Calculated properties

## sodium hydride (space group #225), (001) surface, 7.2 Å film
PBEsol results
electron affinity (EA): 0.94 eV

## IrRh2 (space group #164), under -1.6% of biaxial strain in the (0001) plane ({111} on the underlying cubic axes)
BLYP results
density of states within about 0.4 eV of the Fermi energy: 1.250 states/eV per atom

## GeHfNiSi (space group #31), (100) surface, 5.8 Å film
PBEsol results
density of states within about 0.2 eV of the Fermi energy: 0.591 states/eV per atom

## BiPb, (010) slab, about 13 Å thick (on the ordered crystal's own axes), with In for the outermost Pb
PBEsol results
density of states within about 0.2 eV of the Fermi energy: 0.529 states/eV per atom